## Mg2AsH in R-3m
HSE results
E_form: -0.3 eV atom⁻¹

## Be3ZnO4 in I-42m
SevenNet-0 (machine-learned potential) results
E_form: -2.4 eV atom⁻¹

## Hf2ZrS3Te3 in P3m1
vdW-DF3-opt2 results
E_form: -1.3 eV atom⁻¹

## ordered Cs1.5RbLi0.5Sb in R-3m
GGA-PBEsol results
E_form: -0.4 eV atom⁻¹

## TiAg2In in Fm-3m
LDA+SOC results
remark: doubtful: it includes the strain energy of another functional's geometry
E_form: -0.1 eV atom⁻¹

## SrZn2O3 in Immm
GGA-PBEsol results
E_form: -1.9 eV atom⁻¹

## WCo3AlCu in I4/mmm
r²SCAN results
remark: doubtful
E_form: 0.0 eV atom⁻¹

## CaSn2Te3 in P-3m1
HSE results
remark: doubtful: it includes the strain energy of another functional's geometry
E_form: -0.8 eV atom⁻¹

## SrLa2Se2F4 in I4/mmm
r2SCAN+D3(BJ) results
E_form: -3.7 eV atom⁻¹

## La3NiAg2 in P4/mmm
GGA-PBEsol results
E_form: -0.2 eV atom⁻¹

## Sc2S in P63mc
r²SCAN results
E_form: -1.4 eV atom⁻¹

## BaPd2Al in P63/mmc
mBEEF results
E_form: -0.8 eV atom⁻¹

## MnRe2FeB4 in Pm
PET-OMat-S (machine-learned potential) results
E_form: -0.3 eV atom⁻¹

## InAu2ZnGa in P3m1
GGA-PBEsol results
E_form: -0.2 eV atom⁻¹

## Au2ZnGeSe4 in I-4
MS0 results
E_form: -0.2 eV atom⁻¹

## MoTaV2Ge2 in P4mm
HSE results
remark: doubtful: it includes the strain energy of another functional's geometry
E_form: -0.4 eV atom⁻¹

## Hf2Zr2CN3 in P-3m1
WC results
E_form: -1.8 eV atom⁻¹

## AgCuHgSiSe4 in I-4
LDA results
E_form: -0.2 eV atom⁻¹

## InCl2Br in Cm
rVV10 results
E_form: -1.2 eV atom⁻¹

## Co2C in Pnnm
GGA-PBEsol results
E_form: 0.0 eV atom⁻¹
experiment: formation enthalpy 16.7 kJ/mol (298 K)

## MgHfPd2 in Fm-3m
SCAN+rVV10 results
E_form: -0.8 eV atom⁻¹

## Zr3CN2 in Cm
BLYP results
E_form: -1.0 eV atom⁻¹

## K2Pd3Se4 in Fmmm
SevenNet-l3i5 (machine-learned potential) results
E_form: -0.7 eV atom⁻¹

## ordered In0.75Al0.25P0.75As0.25 in R3m
r²SCAN results
E_form: -0.5 eV atom⁻¹